| Compound | Theory | Remark | Conduction offset (film less substrate) [eV] |
|---|---|---|---|
| calcium hydride iodide (001) (P4/nmm) with a lead fluoride (110) (Fm-3m) overlayer | r2SCAN+rVV10 with HSE06 band edges | this method missed its lab check | 0.76 |
| copper tantalum sulfide (110) (P-43m) with a BiAlO₃ (11-20) (R3c) overlayer | r2SCAN+rVV10 with HSE06 band edges | - | -1.02 |
| hafnium triselenide (001) (P2₁/m) with a Bi₂GeO₅ (100) (Cmc2₁) overlayer | r2SCAN+rVV10 with HSE06 band edges | this method missed its lab check | 0.45 |
| Fm-3m CaO(100) on R-3m KBiS2(11-20) | r2SCAN+rVV10 with HSE06 band edges | this method missed its lab check | 3.53 |
| copper tantalum telluride (100) (P-43m) with a lead sulfide (100) (Fm-3m) overlayer | r2SCAN+rVV10 with HSE06 band edges | this method missed its lab check | -1.11 |
| rubidium germanium iodide (110) (Pm-3m) with a Bi₁₂GeO₂₀ (110) (I23) overlayer | r2SCAN+rVV10 with HSE06 band edges | this method missed its lab check | 0.76 |
| HZO (001) (P2₁) [ferroelectric hafnia (100)] with a Ca₃BiN (100) (Pm-3m) overlayer | r2SCAN+rVV10 with HSE06 band edges | this method missed its lab check | 0.11 |
| hafnium triselenide (001) (P2₁/m) with a bismuth oxyfluoride (001) (P4/nmm) overlayer | r2SCAN+rVV10 with HSE06 band edges | this method missed its lab check | 1.69 |
| Ba₂NF (10-14) (R-3m) with a cesium lead bromide (100) (Pm-3m) overlayer | r2SCAN+rVV10 with HSE06 band edges | this method missed its lab check | -1.76 |
| zinc thiogallate (100) (I-4) with a lead telluride (100) (Fm-3m) overlayer | r2SCAN+rVV10 with HSE06 band edges | this method missed its lab check | -1.40 |
| tin monosulfide (100) (Pnma) with a cesium tellurium bromide (111) (Fm-3m) overlayer | r2SCAN+rVV10 with HSE06 band edges | this method missed its lab check | -0.43 |
| BiAlO₃ (11-20) (R3c) with a silicon carbide (110) (F-43m) overlayer | r2SCAN+rVV10 with HSE06 band edges | - | 0.54 |
| thallium bismuth sulfide (0001) (R-3m) with a sodium phosphide (0001) (P6₃/mmc) overlayer | r2SCAN+rVV10 with HSE06 band edges | this method missed its lab check | 1.19 |
| cesium lead chloride (100) (Pm-3m) with a strontium stannate (010) (Pnma) overlayer | r2SCAN+rVV10 with HSE06 band edges | this method missed its lab check | -0.26 |
| barium telluride (100) (Fm-3m) with a GST124 (0001) (R-3m) overlayer | r2SCAN+rVV10 with HSE06 band edges | this method missed its lab check | -1.37 |
| zinc tin phosphide (100) (I-42d) with a magnesium germanium phosphide (001) (I-42d) overlayer | HSE06 | not checked against measurements | 0.07 |
| lead selenide (110) (Fm-3m) with a gadolinium oxide (110) (Ia-3) overlayer | r2SCAN+rVV10 with HSE06 band edges | 4f levels left out; this method missed its lab check | 2.91 |
| I-42d CuAlS2(110) on Fm-3m PbS(110) | r2SCAN+rVV10 with HSE06 band edges | this method missed its lab check | 2.40 |
| C2/c Bi2Se3O10(100) on Pnma BiF3(101) | r2SCAN+rVV10 with HSE06 band edges | this method missed its lab check | -0.54 |
| cesium lead chloride (110) (Pm-3m) with a Sr₃As₄ (010) (Fdd2) overlayer | r2SCAN+rVV10 with HSE06 band edges | this method missed its lab check | 0.33 |
| AlInP₂ (001) (P-4m2) [zincblende (100)] with a magnesium silicon arsenide (001) (I-42d) overlayer, coincidence cell 3 | r2SCAN+rVV10 | not checked against measurements | -0.04 |
| germanium telluride (11-20) (R3m) with an AlInAs₂ (001) (P-4m2) [zincblende (100)] overlayer | r2SCAN+rVV10 with HSE06 band edges | this method missed its lab check | -0.12 |
| P4/nmm BiOF(001) on R-3m Bi2GeTe4(0001) | r2SCAN+rVV10 with HSE06 band edges | this method missed its lab check | 1.73 |
| Cmcm InBr(010) on Fm-3m PbS(100) | r2SCAN+rVV10 with HSE06 band edges | this method missed its lab check | 0.94 |